{"formula": "Sn_6 cluster adsorbed on a freestanding MoS2 monolayer with a top-side S vacancy concentration of 1/16", "case": "before reaction with the surface", "xc": "r2SCAN+rVV10", "remark": "this method missed its lab check; the flat form isn't level", "E(heaped or upright) − E(flat-lying) [eV]": -0.91}
{"formula": "α-cristobalite SiO2(101) with a single-silanol density of 4.9 nm⁻²", "case": "band of the bend of CH bonded to two C and Hf (the 6th highest in wavenumber of 6 such; 3 modes per cell) at the reacting site before the step O-Hf(C5H5)(NMe2)(OH)* + H2O → O-Hf(C5H5)(OH)2* + HNMe2 (earlier: HfCp(NMe2)3 binds at O-H and loses NMe2 as HNMe2, then H2O replaces the grafted group's NMe2 with OH, releasing HNMe2), 1.6 nm² surface cell", "xc": "rev-vdW-DF2", "remark": "such values missed their lab check in r2SCAN+rVV10", "intensity-weighted band centre (harmonic) [cm-1]": 794}
{"formula": "pristine surface of amorphous Al2O3", "case": "Cl atom (bonded to Ti, and to Al of the surface; one of 2 alike) of intact adsorbed TiCl4, areal coverage of 0.90 per square nanometer", "xc": "r2SCAN+rVV10", "remark": "one small patch, and a learned potential made the glass; at best metastable, as a reacted form is lower", "bonded Cl–Ti distance [Å]": 2.52, "chlorine–aluminum bond distance to the surface [Å]": 2.22, "z coordinate relative to the highest non-hydrogen atom of the slab without adsorbate [Å]": 1.6}
{"formula": "amorphous In-Zn oxide (In:Zn = 1:1)", "case": "O atom (bonded to 3 In and 1 Zn; 3.03 Å from the defect) at an O vacancy (charge +2; the missing O was bonded to 3 In and 1 Zn; nearest metals Zn at 1.8 Å, In at 2.5 Å, In at 2.7 Å, In at 2.7 Å and Zn at 3.0 Å)", "xc": "HSE06 on r2SCAN geometries", "remark": "such values missed their lab check; a learned potential made the glass; includes a lasting rearrangement of the glass; the sign means little, as η is near 1", "¹⁷O quadrupolar coupling constant C_Q [MHz]": -1.43}
{"formula": "Si–N bond cleavage in SiF3-NHSiH3 (silicon nitride cluster model) via acid hydrolysis with aqueous H3O⁺", "case": "no extra explicit H2O, [etchant] = 1 M, associative mechanism", "xc": "PBE0-D3(BJ)/SMD//B3LYP-D4", "remark": "this method missed its lab check; with so few waters the barrier may be far off; ωB97M-V's Si-N barriers are far below those from measured etch rates", "Gibbs free energy barrier at 25 °C (largest rise from the reactants or any preceding minimum) [kJ/mol]": 91.7, "log10(k_Eyring/s⁻¹) per bond at 25 °C with 1 mol/L etchant": -3.3}
{"formula": "In-Ga-Zn oxide (amorphous, 1:1:2 metal atomic ratio)", "case": "In atom (bonded to 6 O at 2.11 to 2.39 Å), undefected host, quenched structure no. 7", "xc": "HSE06 on r2SCAN geometries", "remark": "such values missed their lab check, which had only other elements; a learned potential made the glass", "quadrupole coupling constant C_Q of ¹¹⁵In [MHz]": -136}
{"formula": "P21/c ZrO2 with 3.12% of the cations replaced by Ge and 3.12% by Sn", "case": "zero external stress, random alloy modelled by one Zr30GeSnO64 SQS", "xc": "r²SCAN", "remark": "not checked against measurements", "shortest lattice parameter of the pseudocubic cell [Å]": 5.148, "middle pseudocubic lattice parameter [Å]": 5.181, "longest cell edge in the pseudocubic setting [Å]": 5.363}
{"formula": "structurally reorganized variant of NH2- and NH-bearing amorphous Si3N4", "case": "recoil ejection of N from the surface, outward normal impulse on the nitrogen atom, bound to the surface via 3 silicon neighbors and recessed 2.80 Å from the highest atom, 1.16 nm² simulation cell at 0 K", "xc": "HSE06 on r2SCAN geometries", "remark": "not checked against measurements; a learned potential made the glass", "single-point removal energy of neutral N with no geometry optimization [eV]": 9.78}
{"formula": "bare Ta(110)", "case": "ordered monolayer of the carboxylic acid C19H38O2 (R-COOH → RCOO* + ½ H2, R = octadecyl), 5.21 molecules per nm², 2 per cell", "xc": "rev-vdW-DF2", "remark": "this kind of calculation missed its lab check; such changes were mostly too negative; a carboxylate has bent over, and binds through its carbon too", "WF shift vs. uncoated substrate [eV]": -1.37}
{"formula": "Ti_Ru substitution at the CSL Σ9 (221)[1-10] symmetric tilt boundary in RuAl (CsCl structure)", "case": "0.80 nm² per solute atom", "xc": "r²SCAN", "remark": "not checked against measurements", "E_seg,min (from a substitutional site in bulk RuAl, negative if bound) [eV]": -0.94}
{"formula": "Al(CH3CH(CH2)CH3)2Cp adsorbed on Al-terminated Ni2Al3(10-11)", "xc": "optB88-vdW//rev-vdW-DF2", "remark": "the same calculation in rev-vdW-DF2 missed its lab check on binding energies; an adsorbate's ring lies on the surface, and has nearly left its metal", "harmonic Gibbs free energy of adsorption at 10 Pa and 200 °C [eV]": -0.65, "harmonic Gibbs free energy of adsorption at 10 Pa and 300 °C [eV]": -0.33, "harmonic Gibbs free energy of adsorption at 10 Pa and 400 °C [eV]": -0.01}
{"formula": "gas-phase abstraction Ti(CH3CH(CH3)O)4 + CH3 → Ti(CH3CH(CH2)O)(CH3CH(CH3)O)3 + CH4", "xc": "transition-state theory with Eckart tunneling on PBE0-D3(BJ)//ωB97X-D3(BJ)", "remark": "not checked against measurements", "common logarithm of the high-pressure limiting rate coefficient in cm³ molecule⁻¹ s⁻¹ at 100 °C": -18.1, "common logarithm of the high-pressure limiting rate coefficient in cm³ molecule⁻¹ s⁻¹ at 200 °C": -17.3, "common logarithm of the high-pressure limiting rate coefficient in cm³ molecule⁻¹ s⁻¹ at 300 °C": -16.7, "common logarithm of the high-pressure limiting rate coefficient in cm³ molecule⁻¹ s⁻¹ at 400 °C": -16.2}
{"formula": "gaseous OsCl4", "case": "name: osmium tetrachloride", "xc": "G0W0@ωB97X-D3(BJ)//ωB97X-D3(BJ)", "remark": "not checked against measurements; a ground state's spin is unsure", "BE of occupied level 19 (levels counted from the highest, degeneracies grouped) [eV]": 15.7, "BE of occupied level 20 (levels counted from the highest, degeneracies grouped) [eV]": 25.3, "BE of occupied level 21 (levels counted from the highest, degeneracies grouped) [eV]": 25.9}
{"formula": "In-Ga-Zn oxide (amorphous, 1:2:1 metal atomic ratio)", "case": "O atom (neighbours Ga at 1.89 Å (which has 5 O), Zn at 2.04 Å (4 O), In at 2.19 Å (6 O), In at 2.32 Å (7 O)), defect-free, melt-quenched sample 7, broadened by 1 eV, energy scale aligned to the experimental peak of ZnO", "xc": "LAK with a full core hole on r2SCAN geometries", "remark": "such values missed their lab check; a learned potential made the glass", "E_onset (O K-edge, σ = 0.25 Mb) [eV]": 531.77, "O K-edge absorption centroid position in the 528–548 eV window [eV]": 538.59, "energy position of peak 1 of 4 in the O K-edge X-ray absorption near-edge structure [eV]": 535.6, "O K-edge photoabsorption peak location (no. 2 of 4) [eV]": 538.7, "E_peak (O K-edge absorption, peak 3 of 4) [eV]": 542.2, "O K-edge XANES peak energy (peak 4 of 4) [eV]": 545.5}
{"formula": "Sb2Te3", "case": "recoiling Te atom, tetradymite structure, 3-fold coordinated by Sb, 140-atom supercell at 0 K, r2SCAN+rVV10 lattice constants, recoil ~3° from [10-10] and 64° from a bond direction, impact parameter 1.8 Å with the Sb atom 4.9 Å ahead", "xc": "r2SCAN molecular dynamics", "maximum displacement of the primary knock-on atom after a recoil of 6.91 eV [Å]": 2.89, "maximum displacement of the primary knock-on atom after a recoil of 7.57 eV [Å]": 3.18, "maximum displacement of the primary knock-on atom after a recoil of 8.29 eV [Å]": 3.94}
{"formula": "zinc-blende ZnS", "sg": "#216", "case": "W_i defect", "xc": "r2SCAN with HSE06 band edges", "remark": "a lower state may be missing; spin-orbit coupling matters here, and is left out; less sure for a partly filled d or f shell; the host's gap may be too narrow", "(2+/+) charge transition level above the VBM [eV]": 1.79, "(2+/+) charge transition level below the CBM [eV]": 1.59, "(+/0) charge transition level above the VBM [eV]": 2.62, "(+/0) charge transition level below the CBM [eV]": 0.75, "(0/−) charge transition level above the VBM [eV]": 3.11, "(0/−) charge transition level below the CBM [eV]": 0.27}
{"formula": "a free-standing (101) film of 8 cation layers cut from polar orthorhombic (Pca21) HfO2", "case": "polar axis c, with 1 × (OH⁻ added on the positive face and H⁺ added on the negative face) per 36 Å² cell", "xc": "LDA on r2SCAN+rVV10 geometries", "remark": "not checked against measurements; the bare film is only metastable", "ΔE_rxn per pair of charges added to the faces (clean-slab reference, H2O consumed, exothermic if negative) [eV]": -3.613}
{"formula": "bare Cu2O(111) surface", "case": "surface Cu atom (bonded to O, and to O of the adsorbate; 0.6 Å below the adsorbate-free surface's top heavy atom; one of 2 alike) beside reacted hexafluoroacetylacetone (enol) (split into C5HF6O2 (on Cu) and H (on O)), areal coverage of 0.81 per square nanometer", "xc": "PBEsol ΔSCF on r2SCAN+rVV10 geometries", "remark": "its lab check passed, but had no case like this; another termination may be more stable; the surface is metastable, as it has a lower form; includes a rearrangement of the slab; other products may be lower; less sure for a transition metal in a compound", "ΔBE(Cu 2p3/2) vs. the substrate peak [eV]": 0.23}
{"formula": "IrCl(CO)3 + CH4 → IrH(CH3)Cl(CO)3 (gas phase, oxidative addition)", "xc": "r2SCAN-D4//ωB97X-D3(BJ)", "remark": "the same calculation in ωB97M-V missed its lab check on transition metals' reaction enthalpies", "enthalpy of reaction at 298 K [kJ/mol]": 48.4}
{"formula": "diamond (C)", "case": "nearest-neighbor V_C–Mg_C pair, charge state -1, total spin 3/2, point group close to C2h", "xc": "PBEsol on HSE06 geometries", "remark": "such values missed their lab check; the ground state is unsure; not a gapped ground state in this method; not corrected for spin contamination; values under 150 MHz may be the supercell's", "spin-spin contribution to the zero-field splitting D [MHz]": 510, "magnitude of the zero-field splitting parameter E (spin-spin contribution only) [MHz]": 18}
{"formula": "gaseous Ta(CH3O)(CH3)4", "xc": "ωB97X-D3(BJ)", "dipole moment [D]": 1.69}
{"formula": "GaAs", "sg": "F-43m", "case": "ordered alloy with Cd on 1 of 8 Ga sites, neutral Ga7CdAs8 cell of symmetry F-43m, in shear on (111) along [11-2], other stresses relaxed", "xc": "r²SCAN", "strain energy at 1.4% shear strain [meV per atom]": 0.4, "strain energy at 3.5% shear strain [meV per atom]": 2.2, "strain energy at 7% shear strain [meV per atom]": 8.8, "strain energy at 10.5% shear strain [meV per atom]": 19.6, "strain energy at 14% shear strain [meV per atom]": 34.5, "strain energy at 17.5% shear strain [meV per atom]": 53.1}
{"formula": "wurtzite GaN", "case": "nearest-neighbor S_N–Mg_Ga pair, net charge 0 e", "xc": "r²SCAN", "remark": "such values missed their lab check, which had only other elements", "initial-state Ga 2p core-level shift (CLS) in binding energy vs. pristine bulk, mean over 3 atoms 2.9 Å from the defect centre [eV]": 0.45, "initial-state Ga 2p core-level shift (CLS) in binding energy vs. pristine bulk, mean over 4 atoms 3.3 Å from the defect centre [eV]": -0.16, "initial-state Ga 2p core-level shift (CLS) in binding energy vs. pristine bulk, mean over 3 atoms 3.8 Å from the defect centre [eV]": -0.14, "Ga 2p binding energy shift relative to defect-free bulk in the initial-state approximation (single atom 4.5 Å from the defect centre) [eV]": 0.20}
{"formula": "amorphous HfO2 on amorphous Al2O3", "case": "O vacancy (charge 0; 5.1 Å into the amorphous HfO2 from the interface; nearest its centre are Hf at 2.2 Å, Hf at 2.2 Å and Hf at 2.3 Å) in a stack", "xc": "PBEsol on HSE06 geometries", "remark": "atoms' shifts narrowly missed their lab check; one small model of the interface", "defect-induced initial-state O 1s core-level shift for one atom 3.8 Å from the defect center [eV]": -0.02, "defect-induced initial-state Hf 4f core-level shift for one atom 3.8 Å from the defect center [eV]": 0.02}
{"formula": "InAlP2 (P-4m2) with Sn on 6.25% of the Al sites (6.8×10²⁰ cm⁻³)", "case": "ordered alloy, periodic array of neutral dopants, at the undoped r2SCAN lattice, no spin-orbit coupling", "xc": "TASK on r2SCAN geometries", "remark": "not checked against measurements", "calculated mean position of the majority-spin Sn s level in the band gap with respect to the valence band top [eV]": 2.07, "calculated bottom of the majority-spin Sn s level in the gap above the valence band edge [eV]": 1.96, "calculated E_top of the majority-spin Sn s gap level − E_VBM [eV]": 2.15, "occupation of the majority-spin Sn s level in the band gap [%]": 100, "Sn projection of the majority-spin Sn s-like in-gap band [%]": 29}
{"formula": "SiH3SiH2SiH2 adsorbed on a Ni/Si-terminated NiSi(111) slab already carrying 0.6 iPr-dad per nm²", "case": "1.54 nm² cell, iPr-dad: 1,4-diisopropyl-1,4-diazabutadiene", "xc": "optB88-vdW//rev-vdW-DF2", "remark": "the same calculation in rev-vdW-DF2 missed its lab check on clean surfaces", "formation energy relative to SiH4(g) and H2(g) [eV]": -1.13}
{"formula": "O diffusion along the (11-24)[1-100] symmetric tilt grain boundary in hcp Ru", "xc": "RPBE", "remark": "the same calculation in r2SCAN missed its lab check", "interstitial O Em ∥ [1-100] [eV]": 1.15, "interstitial O Em ∥ [22-4-3] [eV]": 1.14}
{"formula": "In-Ga-Zn oxide (amorphous, 5:1:6 metal atomic ratio)", "case": "O atom (bonded to 2 In and 2 Zn; 3.13 Å from the defect) at interstitial H (charge +1; as a hydroxyl; nearest metals In at 2.6 Å, In at 2.7 Å, In at 2.7 Å, Zn at 2.9 Å and Ga at 2.9 Å)", "xc": "LAK on r2SCAN geometries", "remark": "such values missed their lab check; a learned potential made the glass; includes a lasting rearrangement of the glass; the sign means little, as η is near 1", "¹⁷O quadrupolar coupling constant C_Q [MHz]": -2.27}
{"formula": "inward diffusion of O at the Si-terminated (021) face of the C49 phase of TiSi2", "case": "axes a < c < b, the most weakly bound atom of an adsorbed layer of 9.8 O atoms/nm² (8 per cell), with the others left on the surface, from its most stable site up to 2.37 Å deep to that 2.37 to 4.73 Å deep", "xc": "r2SCAN+rVV10 + harmonic transition-state theory on rescaled rev-vdW-DF2 geometries and vibrations", "remark": "not checked against measurements; the real surface would probably be partly covered by its own adatoms; the layer reconstructs the surface, and other reconstructions may be lower; a whole plane shifted sideways, so it may depend on the slab's size; metastable, as a structure with another adatom moved lies over 1 eV lower", "lg(k/s⁻¹) at 200 °C": -6.3, "lg(k/s⁻¹) at 300 °C": -2.9, "lg(k/s⁻¹) at 400 °C": -0.5}
{"formula": "2H-AlN", "case": "Ru_Al defect, charge +2, spin 1/2, about Cs symmetry, nucleus: Ru with 4 N at 1.86 to 1.96 Å, part of the defect and with the most spin", "xc": "r2SCAN on HSE06 geometries", "remark": "not checked against measurements", "¹⁰¹Ru nuclear quadrupole coupling constant e²qQ/h [MHz]": 167}
{"formula": "fourth intermediate in the aqueous cleavage of the Si-N bond of Si(OSiH3)(NH2)2-NHSiH3 (a cluster model of silicon oxynitride) by two HF", "case": "3 further explicit waters, etchant at 1 mol/L, its parts already together, associative path; at this point: adduct", "xc": "ωB97M-V/SMD//B3LYP-D4", "WBI of the Si–N bond to the leaving group": 0.66, "IAO partial charge of the central Si [e]": 1.79, "IAO charge on the leaving N [e]": -1.20, "Wiberg bond index (WBI) for the new Si-F bond": 0.46}
{"formula": "c-In2O3", "case": "nearest-neighbor Sn_In–N_O pair, charge +1, spin 1/2, on the In site with 6 O at a mean 2.18 Å, about C1 symmetry, nucleus: Sn with 5 O at 2.07 to 2.11 Å and 1 N at 2.12 Å, part of the defect, 2.12 Å from the atom with the most spin", "xc": "HSE", "spin-up minus spin-down electron count in the atom's Voronoi cell [electrons]": -0.006, "spin-up minus spin-down s occupation in the atom's PAW sphere [electrons]": -0.007, "l = 1 component of the spin population in the atom's PAW sphere [electrons]": -0.008, "d-orbital spin population in the atom's PAW sphere [electrons]": 0.001, "f-orbital spin population in the atom's PAW sphere [electrons]": 0.003}